Computed values

crystal, space group, case, functional, remark, result, expt.
K2NaBi, #194, (0001) plane strained biaxially by -2%, DFT (PBEsol), -, "energy relative to the unstrained cell 3.549 meV/atom; mean in-plane stress, positive in tension -0.759 GPa", -
MgBe3O4, #8, -, DFT (PBEsol), -, bulk modulus 179 GPa, -
Si3Se4, #55, -, DFT (PBEsol), -, volume 20 Å³ per atom, -
ZrVNb2N4, #25, with the lattice vectors of ZrTaNb2N4, WC, -, density of states within about 0.2 eV of the Fermi level 0.480 states/eV per atom, -
V5Al, #123, -, DFT (PBEsol), without LO-TO splitting, highest zone-center phonon frequency 342 cm⁻¹, -
PbCdSSe, #156, -, DFT (PBEsol), -, elastic Debye temperature 175.4 K, -
Ba2Cu3AgO4, #12, pressurized to 3 GPa, HSE06 hybrid DFT, -, lattice constant a 11.53 Å; lattice constant b 5.603 Å; lattice constant c 5.767 Å; density 6.426 g/cm³; mean distance to the nearest neighbour 1.992 Å; shortest distance from Ba to its first shell of neighbours 2.542 Å, -
copper germanium telluride, #44, -, PET-MAD-S 1.6 (machine-learned potential), "metallic, and in good metals electrons carry most of the heat; the lattice part leaves out scattering by electrons, so may be too high", electronic thermal conductivity by Wiedemann Franz at 300 K (PBEsol + spin-orbit coupling) 9.800 W/(m K); mean lattice thermal conductivity at 300 K 8.487 W/(m K); mean lattice thermal conductivity at 300 K with a single isotope of each element 8.675 W/(m K), "Cu2GeTe3 (phase not stated): thermal conductivity 13 W/(m K) (300 K, with excess Ge)"
AgTlSe2O8, #12, -, HSE06 hybrid DFT, doubtful: it includes the strain energy of another functional's geometry, formation energy -0.6 eV per atom, -
Rb3K3Hg3Te2Se, #44, pressurized to 4 GPa, DFT (PBEsol), -, calculated band gap 1.8 eV, -
TaZnGaMg, #119, -, HSE06 hybrid DFT, -, calculated band gap 0.0 eV, -
SrCaSb2N2, #6, -, HSE06 hybrid DFT, -, volume 22 Å³ per atom, -
LaPdCuGa, R3m, -, DFT (PBEsol), without LO-TO splitting, highest zone-center phonon frequency 208 cm⁻¹, -
CdPb3S3Se, #160, -, DFT (PBEsol), -, formation energy -0.5 eV per atom, -
Hf2N2Se, #71, -, r2SCAN meta-GGA, -, hole mass (harmonic mean over directions) 0.391 m_e, -
TaNiSi, #216, pressurized to 20 GPa, DFT (PBEsol), doubtful: two programs disagree under PBEsol, electron-phonon coupling constant λ 1.108, -